When the reaction O-[C5H13O2Si]* + HfI4 → O-HfI3* + [C5H13O2Si]I at a full inhibitor layer of trimethoxy(propyl)silane (bound by Si(nPr)(OMe)3 + H* → SiC5H13O2* + CH4O; 2.8 per nm²) on amorphous SiO2 with 4.1×10¹⁴ OH/cm² (1.45 nm² supercell, gas pressure 10 Pa) is calculated with transition-state theory on ωB97M-V//r²SCAN+rVV10 (remark: not checked against measurements; a higher saddle may lie on the way; an unconfirmed saddle; one patch of a glass that a learned potential made; the slab has a lower form; with estimated vibrations), the log k (base 10, k in s⁻¹) for the surface reaction from the adsorbed state at 250 °C is -10.5. We ran transition-state theory on optB88-vdW//r²SCAN+rVV10 on the reaction O-[C3H9Si]* + MoO2Br2 → O-MoO2Br* + [C3H9Si]Br at a full inhibitor layer of (dimethylamino)trimethylsilane (bound by SiMe3(NMe2) + H* → SiC3H9* + C2H7N; 2.7 per nm²), less one molecule per cell, on amorphous Al2O3 with 7.2×10¹⁴ OH/cm² (1.11 nm² supercell, gas pressure 10 Pa) (remark: not checked against measurements; one patch of a glass that a learned potential made; the slab has a lower form; with estimated vibrations) and found that its log k (base 10, k in s⁻¹) for the surface reaction from the adsorbed state at 400 °C is 1.1. We ran transition-state theory on HSE06-D3(BJ)//r²SCAN+rVV10 on the reaction O-[C3H9Si]* + Hf(NMe2)4 → O-Hf(NMe2)3* + [C3H9Si]NMe2 (Hf(NMe2)4 = tetrakis(dimethylamido)hafnium) at a full inhibitor layer of (dimethylamino)trimethylsilane (bound by SiMe3(NMe2) + H* → SiC3H9* + C2H7N; 2.5 per nm²) on amorphous HfO2 with 6.7×10¹⁴ OH/cm² (1.19 nm² supercell, gas pressure 10 Pa) (remark: not checked against measurements; an unconfirmed saddle; one patch of a glass that a learned potential made; other bonds change too; with estimated vibrations) and found that its log k (base 10, k in s⁻¹) for the surface reaction from the adsorbed state at 250 °C is -9.4. We ran transition-state theory on optB88-vdW//r²SCAN+rVV10 on the reaction Ru(tmm)(CO)3 → Ru(tmm)(CO)2* + CO* (Ru(tmm)(CO)3 = tricarbonyl(trimethylenemethane)ruthenium) at a full inhibitor layer of pyridine (bound by pyridine → pyridine*; 2.5 per nm²) on clean (0001) surface of ruthenium (1.57 nm² supercell, gas pressure 10 Pa) (remark: not checked against measurements; from a constrained structure, not a true saddle; the inhibitors move aside, over an unknown barrier; the top may be a constrained point on the way into the layer; with estimated vibrations) and found that its log k (base 10, k in s⁻¹) for the surface reaction from the adsorbed state at 250 °C is -0.8. When the reaction N-[C2H6ClSi]* + Hf(NMe2)4 → N-Hf(NMe2)3* + [C2H6ClSi]NMe2 (Hf(NMe2)4 = tetrakis(dimethylamido)hafnium) at a full inhibitor layer of dichlorodimethylsilane (bound by SiMe2Cl2 + H* → SiC2H6Cl* + HCl; 2.6 per nm²) on a-Si3N4 surface bearing 4.3 NH2 groups and 4.3 NH groups per nm² (1.16 nm² supercell, gas pressure 10 Pa) is calculated with transition-state theory on ωB97M-V//r²SCAN+rVV10 (remark: not checked against measurements; from a constrained structure, not a true saddle; its edge-sharing tetrahedra may be unusually reactive; one patch of a glass that a learned potential made; the slab has a lower form; with estimated vibrations), the log k (base 10, k in s⁻¹) for the surface reaction from the adsorbed state at 250 °C is -34.6. When the reaction HfCp(NMe2)3 → Hf(C5H5)(NMe2)2* + NMe2* (HfCp(NMe2)3 = (cyclopentadienyl)tris(dimethylamido)hafnium) at a full inhibitor layer of trimethoxy(phenyl)silane (bound by SiPh(OMe)3 → SiC9H13O3* + ½ H2; 1.3 per nm²) on clean (110) surface of tungsten (1.48 nm² supercell, gas pressure 10 Pa) is calculated with transition-state theory on rev-vdW-DF2//r²SCAN+rVV10 (remark: not checked against measurements; from a constrained structure, not a true saddle; with estimated vibrations), the log k (base 10, k in s⁻¹) for the surface reaction from the adsorbed state at 250 °C is -25.5.